First-principles data

cadmium mercury zinc telluride (CdHgZn4Te6) (space group P3m1, No. 156) / PBE / a-axis length 4.462 Å / c-axis length 22.15 Å
C2SiTa (space group P63mc, No. 186) / PBEsol / a-axis length 3.204 Å / c-axis length 10.98 Å / mass density 7.928 g/cm³ / average distance from each atom to its closest neighbor 1.958 Å / smallest interatomic separation 1.917 Å
Au5CuSn6 intermetallic (space group P-3m1, No. 164), Zn dopant on an Au site (site 2 of 3), 20% Zn / r2SCAN / a-axis length 4.348 Å / c-axis length 16.13 Å / average distance from the dopant site to its 8 nearest neighbors 2.772 Å / relative change in volume per atom -0.825 %
titanium dioxide (space group Pnma, No. 62) / LDA / a-axis length 5.859 Å / unit-cell parameter b 3.680 Å / c-axis length 8.974 Å / mass density 2.742 g/cm³ / average distance from each atom to its closest neighbor 1.810 Å / smallest interatomic separation 1.758 Å; vs experimental value: TiO2 (rutile, P42/mnm): density = 4.25 g/cm³
Ge3SiSn2 (space group P3m1, No. 156) / PBEsol / a-axis length 4.188 Å / c-axis length 10.29 Å
alpha-alumina (space group R-3c, No. 167), Ti dopant on an Al site, 1 in 16 / r2SCAN / a-axis length 4.786 Å / c-axis length 13.06 Å / average distance from the dopant site to its 6 nearest neighbors 2.021 Å / relative change in volume per atom 1.802 %
AlPN2 (space group C2/m) / rev-vdW-DF2 / a-axis length 13.81 Å / unit-cell parameter b 2.896 Å / c-axis length 5.190 Å / mass density 2.875 g/cm³ / average distance from each atom to its closest neighbor 1.718 Å / lattice parameter β (conventional cell) 106.9 °
MgSc6HfO12 (space group C2) / PBE / a-axis length 11.71 Å / unit-cell parameter b 9.161 Å / c-axis length 5.802 Å / mass density 3.887 g/cm³ / average distance from each atom to its closest neighbor 1.995 Å / lattice parameter β (conventional cell) 114.2 °
SrCaAu4O8 (space group I-4), Cl substituting for O (site 2 of 2), 12.5% Cl / PBEsol / a-axis length 6.197 Å / c-axis length 10.52 Å / average distance from the dopant site to its 2 nearest neighbors 2.349 Å / relative change in volume per atom 8.252 %
yttrium indium nitride (YInN2) (space group P4/mmm, No. 123) / PBE / a-axis length 3.411 Å / c-axis length 4.825 Å
zinc-blende indium phosphide (space group F-43m, No. 216), Sn dopant on an In site, 12.5% Sn / PBE / a-axis length 5.998 Å / average distance from the dopant site to its 4 nearest neighbors 2.620 Å / relative change in volume per atom 1.989 %
alpha-gold monoselenide (space group C2/m, No. 12) / r2SCAN+D3(BJ) / a-axis length 12.21 Å / unit-cell parameter b 3.727 Å / c-axis length 8.455 Å